DFT results

When V_Ge in clinoenstatite-type MgGeO₃ (in the growth that favours it most) is calculated with r2SCAN with HSE06 band edges (remark: further charges may be stable), the E_f(q = +2, EF = E_VBM) is 3.83 eV, the E_f(q = +1, EF = E_VBM) is 4.42 eV, the E_f(q = 0, EF = E_VBM) is 5.54 eV, the E_f(q = -1, EF = E_VBM) is 8.17 eV, the E_f(q = -2, EF = E_VBM) is 11.64 eV and the E_f(q = -3, EF = E_VBM) is 14.48 eV.
When Ba on Hf's site next to Lu on Hf's site in monoclinic HfO2 [P21/c] is calculated with PBE0, the pairing energy for Ba_Hf²⁻ + Lu_Hf⁻ -> (Ba_Hf-Lu_Hf)³⁻ (> 0 is attractive) is -0.32 eV.
When the (112) surface of YRh2B2C [I4/mmm] (ending in B over YRh2C) is calculated with DFT (r2SCAN), the outward relaxation of surface B atoms relative to the slab center is -0.38 Å.
We ran r2SCAN+U on the (011̄2) surface of Ba₃MnNb₂O₉ [P3̄m1] (top layer half a plane of O, then BaNbO) and found that its half the trace of the surface stress tensor (tensile positive) is 0.7 N/m.
We ran hybrid DFT (HSE06) on F_Se in CdAl₄As₄Se [R3m] and found that its transition level ε(+/−) measured from the VBM is 1.21 eV and its transition level ε(+/−) measured down from the CBM is 1.03 eV.
We ran DFT (r2SCAN) on the S_O-V_O associate in alpha-quartz SiO₂ (remark: S_O–v_O(+2) has rearranged away from the named sites; S_O–v_O(+2) may not be converged) and found that its metastable transition level ε(2+/+) measured from the VBM is 2.62 eV.
We ran r2SCAN with HSE06 band edges on Al_Sc in ScAl₃N₄ [Cm] (remark: further charges may be stable; Its formation energy is below zero at every Fermi level, so either the crystal takes up this defect in bulk, or a competing phase that would limit it isn't listed) and found that its N_unpaired (q = +1) is 1 and its N_unpaired (q = 0) is 0.00.
We ran DFT (r2SCAN) on the (110) surface of double perovskite NaBa₂OsO₆ (top layer 2 O, then NaBa₂OsO₂) and found that its outward relaxation of surface O atoms relative to the slab center is -0.18 Å.